Simulation summary

At the r2SCAN with semicore states level, an O atom (bonded to 3 In at 2.07 to 2.22 Å) in low-density a-InGaZnO4 (ρ = 5.53 g/cm³) (undefected host, quenched structure no. 4) (remark: such values missed their lab check; a learned potential made the glass) shows a C_Q(¹⁷O) of 3.66 MHz.